Simulation summary

Within DFT-PBEsol, Pt₄GaSn intermetallic [P4/mmm] is found to have a bulk modulus of 181 GPa. Within DFT-r2SCAN, the (112̄0) face of SrCa₃Cu₄ intermetallic [P3m1] (10.4 Å thick film) (remark: doubtful) is found to have a density of states within about 0.2 eV of the Fermi level of 0.547 states/eV per atom. Within DFT-r2SCAN, Ti₂CrCo intermetallic [Fm3̄m] (remark: doubtful) is found to have an elastic constant C12 of 72.40 GPa, an elastic constant C44 of 72.87 GPa, a largest spin moment on one atom of 2.521 μB, a Poisson's ratio (Hill average) of 0.255, a longitudinal speed of sound in a polycrystal of 5.447 km/s and a transverse speed of sound in a polycrystal of 3.123 km/s. The (110) face of TaPdZn₂ intermetallic [P4/mmm] (8.1 Å thick film) was studied in DFT-HSE06 (remark: doubtful: it includes the strain energy of another functional's geometry), where its surface energy equals 1.78 J/m². Co₄FePtNi₁₂ intermetallic [P1̄] was studied in MACE-MPA-0 (machine-learned potential), where its transverse speed of sound in a polycrystal equals 3.230 km/s and its elastic Debye temperature equals 478.0 K. Within AM05, a neutral Pt vacancy in TiCoPtAl [I-4m2] (32-atom cell, from the pure elements) (remark: doubtful: it includes the strain energy of another functional's geometry) is found to have a formation energy of 2.92 eV. The (100) surface of YPt2In [P21/m] (10.5 Å film) was studied in WC, where its work function equals 3.36 eV. Within DFT-HSE06, the hafnium tantalum gallium silicide Hf₂Ta₂GaSi [C2] is found to have a volume of 17.6 Å³ per atom. Within r2SCAN+rVV10, Ge₈S₃Se₃Te₂ [Cm] is found to have a calculated smallest direct gap of 1.102 eV. The (110) surface of Hf5Mn4Ga [P4/mmm] (4.5 Å film) was studied in DFT-r2SCAN, where its work function equals 4.25 eV. A (001) surface slab of CeTeCl (approx. thickness 8 Å, Se instead of the outermost Te) was studied in DFT (LDA), where its largest spin moment on one atom equals 0.971 μB. Within WC, Ga substituting for Fe in Na2FeSe2 [Ibam] (1 in 6) (remark: not the ground state) is found to have a net spin moment of the cell of 19 μB and a largest spin moment on one atom of 3.103 μB.